Calculated properties

pristine Mo(110), C atom (in CH2O; bonded to 2 H and O, and to 2 Mo of the surface) of the adsorbed product of the step OMe* → H2C=O* + H* (earlier: OMe is adsorbed alone), coverage 0.89 per nm² by r2SCAN on r2SCAN+rVV10 geometries (remark: the product may have lower forms) → net Bader charge of the carbon atom in the ground state -0.01 e, QTAIM charge of C in the presence of the core hole, including the hole's charge -0.74 e, Bader electron gain ΔN of the adsorbate in response to core ionization (overestimates the transferred charge) 0.68
diamond cubic silicon [Fd-3m, no. 227], Zn–Fe complex (Zn_Si–Fe_i), net spin 4 μB at charge 0 and 3 μB at charge -1 by DD-r2SCAN → (0/-) CTL above the VBM 0.71 eV, (0/-) CTL below the CBM 0.44 eV
a-InGaZnO (In:Ga:Zn = 3:1:2), O atom (bonded to 3 In and 1 Zn; 3.32 Å from the defect) at interstitial H (charge -1; as H on metal; nearest metals In at 1.7 Å, Ga at 2.9 Å, In at 3.0 Å, In at 3.4 Å and In at 3.4 Å) by LAK on r2SCAN geometries (remark: such values missed their lab check; a learned potential made the glass; usually not the lowest form at this charge) → oxygen-17 quadrupolar coupling C_Q 2.16 MHz
the gas-phase reaction GaH3(CO) → GaH3 + CO by CCSD(T)//PBE0-D3(BJ) → BDE_298 29.4 kJ mol⁻¹
amorphous In-Ga oxide (In:Ga = 1:1), O atom (bonded to 2 In and 1 Ga; 3.34 Å from the defect) at an O vacancy (charge 0; the missing O was bonded to 1 In and 2 Ga; nearest metals Ga at 1.4 Å, Ga at 1.6 Å, In at 2.6 Å, In at 3.8 Å and In at 3.9 Å) by r2SCAN (remark: such values missed their lab check; a learned potential made the glass) → oxygen-17 quadrupolar coupling C_Q 3.66 MHz, quadrupolar asymmetry 0.36
reaction Ti(CH3CH(CH3)O)2* → Ti(CH3CH(CH3)O)(CH3C(CH3)O)* + H* on Al-terminated Al3Ti(110) by harmonic transition-state theory on r2SCAN+rVV10//rev-vdW-DF2 (remark: the same calculation in rev-vdW-DF2 missed its lab check on barriers; may include the slab's own magnetism; the program warned about an electronic state; the barrier may be too low, as DFT didn't follow the whole path) → lg(k_rev/s⁻¹) at 300 °C, site-normalised, unit coverages 10.2
isolated system of one neutral fluorine atom and one neutral tellurium atom, lowest electronic state found, relative to the separate atoms by scalar-relativistic MP2 (remark: not checked against measurements) → interaction energy ΔE_int at 1.8 Å -3.552 eV
gas-phase reaction Ru(acac)2(cod) + H2 → RuH(acac)(cod) + Hacac, acac: acetylacetonato, cod: 1,5-cyclooctadiene by r2SCAN-D4//PBE0-D3(BJ) (remark: not checked against measurements) → enthalpy of reaction at 298 K 77.0 kJ mol⁻¹